{"compound": "SrPb2SnO", "space_group": "P4/mmm", "method": "DFT-r2SCAN", "lowest ω_opt(Γ) (< 0 if imaginary) [cm-1]": -113.1}
{"compound": "Cd2Hg3S3Se2", "space_group": "#44", "system": "+2.4% biaxial strain in the (001) plane", "method": "PET-OMat-S (machine-learned potential)", "lowest ω_opt(Γ) (< 0 if imaginary) [cm-1]": 23.98}